DFT results

compound, symmetry, theory, result
Na4SrSi2Te6, C2, r²SCAN+rVV10, energy above hull 0.0 meV/atom; cohesive energy 3.34 eV/atom; density 4.12 g/cm³; formation energy with spin-orbit coupling -0.935 eV/atom
Sr2Ca6PtAg, Fm-3m, r²SCAN, magnetic moment 0.04 μB per atom
TlCaAcCl6, "P-31c, trigonal", r²SCAN+rVV10, mean Bader basin volume (Tl) 33.2 Å³; mean Bader basin volume (Ca) 13.1 Å³; mean Bader basin volume (Ac) 25.0 Å³; mean Bader basin volume (Cl) 36.9 Å³
KAmSiS4, P21, r²SCAN+rVV10, mean Bader basin volume (K) 21.5 Å³; mean Bader basin volume (Am) 20.0 Å³; mean Bader basin volume (Si) 5.4 Å³; mean Bader basin volume (S) 31.8 Å³
CaLaPt2Ga2, "P-3m1, trigonal", r²SCAN, formation energy -1.02 eV per atom
NaBaP, "P-62m, hexagonal", HSE06, calculated least direct gap 1.55 eV; calculated band gap with spin-orbit coupling 1.55 eV
CdRuCl6, C2/m, r²SCAN+rVV10, electron effective mass 11.00 electron masses
Ca6AgIn5, "P2/m, monoclinic", r²SCAN, elastic constant (C44) 37.1 GPa; elastic constant (C55) 8.0 GPa; elastic constant (C66) 38.1 GPa; elastic constant (C15) -0.4 GPa; elastic constant (C25) 0.0 GPa; elastic constant (C35) 0.5 GPa
RhAg7, "Fm-3m, cubic", r²SCAN, permittivity at 633 nm (ε1) -21; permittivity at 633 nm (ε2) 22
Ag4SF2, "P2/m, monoclinic", r²SCAN, interband ε2 (3 eV) 5.2; interband ε2 (5 eV) 3.3
Sr3Ni4Al2, C2/m, r²SCAN, resistivity times mean free path along worst axis 49.8 ×10⁻¹⁶ Ω m²
ZrRh, "Cmcm, orthorhombic", r²SCAN, plasma frequency 4.42 eV; rms Fermi velocity 4.39 ×10⁵ m/s; resistivity times mean free path 11.7 ×10⁻¹⁶ Ω m²; lowest plasma frequency 3.41 eV; highest plasma frequency 5.10 eV; resistivity times mean free path along best axis 8.99 ×10⁻¹⁶ Ω m²